interstitial H in amorphous InGaZnO4 of low density (5.53 g/cm³) (mean over samples, Fermi level at the conduction band minimum, against ½H2) was studied in HISS (remark: a learned potential made the glass; the activation energy is too high, to judge by measurements), where its lowest formation energy plus long-range migration barrier (charge +1) equals 0.77 eV.